First-principles data

Ir migration by the vacancy mechanism in RuAl (Pm-3m) (on Al's site, paired with a vacancy of Al) was studied in DFT (r2SCAN) (remark: in the lowest pair an atom of Ru has filled the Al vacancy and left its own site empty), where its Bader charge on Ir in the most stable configuration equals -0.60 e, its Ir magnetic moment in the lowest-energy configuration equals 0.18 μ_B, its ΔV_rel (ground state) equals -0.9 Å³, its shortest Ir–Ru interatomic distance in the most stable configuration equals 2.55 Å and its shortest Ir–Al interatomic distance in the most stable configuration equals 2.84 Å. Ir substituting for C (Ir_C) in HfC (hafnium(IV) carbide) (Fm-3m) was studied in DFT (r2SCAN), where its partial charge on iridium from Bader analysis equals -1.66 e, its Ir site moment, m(Ir) equals 0 μ_B, its relaxation volume equals 17.0 Å³ and its shortest Ir-Hf interatomic distance equals 2.50 Å. A surface Ir atom (bonded to 9 Ir, and to N of the adsorbate; 1.1 Å below the adsorbate-free surface's top heavy atom) beside intact adsorbed HNEt2 on O-covered Ir(111) (0.25 ML, fcc sites, 2×2) (θ = 0.98 nm⁻²) was studied in r2SCAN on r2SCAN+rVV10 geometries, where its ground-state Bader charge of Ir equals 0.12 e and its q_Bader(Ir) with the core hole (hole charge included) equals -0.05 e. Within DFT (r2SCAN), an extra Ir atom in amorphous Hf2Si2O5N2 (charge +3, mean over cells' lowest sites) (remark: a learned potential made the glass) is found to have an atoms-in-molecules (AIM) charge on Ir of 1.33 e and a total spin magnetic moment of 0.0 μ_B.